We ran r²SCAN on MgGa2GeN4 (space group I-42m) and found that its density is 5.27 g/cm³, its energy above competing phases is 24 meV/atom and its cohesive energy is 4.47 eV/atom.
When In2Te5(I) (space group Cc) is calculated with r2SCAN+rVV10, the density is 5.87 g/cm³, the energy above competing phases is -6 meV/atom and the cohesive energy is 2.85 eV/atom.